{"formula": "Ti2Pt2SeS3Te4", "sg": "P1", "xc": "MACE-MPA-0 (machine-learned potential)", "remark": "doubtful: it includes the strain energy of another functional's geometry", "energy of mixing from TiPtSe2Te2 and TiPtS2Te2 in the Cm structure [meV/atom]": -5.738}